Computed values

| crystal | space group | case | functional | remark | DOS within ~0.4 eV of EF [states/eV per atom] |
|---|---|---|---|---|---|
| titanium manganese phosphide (Ti6MnP2) | P31m | substitutional W impurity at the Ti site (12-fold site), 1 out of 18 | HSE06 | doubtful: the cells may differ in a second way, such as a distortion that only some of them made, so their differences needn't come from the stated change | 0.562 |